Simulation summary

crystal & space group & system & theory & remark & result \\
\hline
beta-silicon nitride & P6$_3$/m, #176 & vacancy–oxygen defect pair ($\mathrm{V_{Si}}$–$\mathrm{O_{i}}$), lowest-energy configuration for each charge state & r2SCAN meta-GGA & the supercell may bias an open shell's anisotropy; not checked against measurements & formation energy shift per percent of tensile biaxial (001) strain, q = -3, at E$_F$ = E$_V$ -135 meV/%; rate of change of the formation energy with uniaxial-stress tensile strain along [100], q = -3, Fermi energy at the valence band edge, lowest value over orientations -74 meV/%; max. dE_f/dε over orientations (uniaxial stress ∥ [100], tensile ε > 0, q = -3, E$_F$ = E$_{VBM}$) 4 meV/% \\
a-SiO$_2$ (4.1 OH/nm²) & - & reaction O-H* + Si(OH)(OtBu)3 → O-Si(OtBu)3* + H2O (Si(OH)(OtBu)3 = tris(tert-butoxy)(hydroxy)silane), supercell area 1.45 nm², p$_{gas}$ = 10 Pa & transition-state theory on rev-vdW-DF2//r²SCAN+rVV10 & this method missed its lab check on sticking probabilities; one patch of a glass that a learned potential made; the slab has a lower form; with estimated vibrations & log10 of the site-normalized net reaction rate in s⁻¹ at 150 °C, with competing channels neglected -6.1; log10 of the site-normalized net reaction rate in s⁻¹ at 250 °C, with competing channels neglected -5.0; log10 of the site-normalized net reaction rate in s⁻¹ at 350 °C, with competing channels neglected -4.8; log10 of the site-normalized net reaction rate in s⁻¹ at 450 °C, with competing channels neglected -4.5 \\